First-principles data

formula & case & theory & remark & result \\
\hline
reaction Rh(hfac)(CO)2* + O* → Rh(CF3C(O)CC(CF3)O)(CO)2* + OH* on Rh(111) precovered with 7.6 O per nm² & 1.57 nm² cell, hfac: hexafluoroacetylacetonate & rev-vdW-DF2 & the layer has a lower arrangement that the search missed; the barrier may be too high, as the path starts above the reactants' lowest state; the layer rearranges into a higher form than its reference, and a lower one may exist; the search may have missed a lower arrangement of the layer & carbon-hydrogen distance in the activated complex (bond being broken) 1.48 Å; d_TS(H-O), forming bond 1.17 Å; abs(ν_imag) at the TS, rigid slab 1336 cm⁻¹; Q_ads^TS (Bader, net) -0.95 e; zero-point energy contribution to the forward activation barrier -0.21 eV \\
CH3OH* → CH2OH* + H* on Mo(110) precovered with 8.9 Cl/nm² & 1.12 nm² cell & rev-vdW-DF2 & the layer rearranges into a higher form than its reference, and a lower one may exist & carbon-hydrogen distance in the activated complex (bond being broken) 1.69 Å; abs(ν_imag) at the TS, rigid slab 673 cm⁻¹; Q_ads^TS (Bader, net) -0.33 e; zero-point energy contribution to the forward activation barrier -0.13 eV \\